Calculated properties

Task: estimate the r2SCAN + SOC result for C24H32CdN4O14S2 (P-1).
Answer: r²SCAN bandgap including SOC 3.12 eV

Task: estimate the r2SCAN + SOC result for ZnInGaTe2Se2 (C2).
Answer: r²SCAN bandgap including SOC 1.21 eV

Task: estimate the r2SCAN + SOC result for C10H10F6N2PPd (P-1).
Answer: r²SCAN bandgap including SOC 1.72 eV

Task: estimate the r2SCAN + SOC result for Ac2PtO4 (Cmce).
Answer: r²SCAN bandgap including SOC 0.56 eV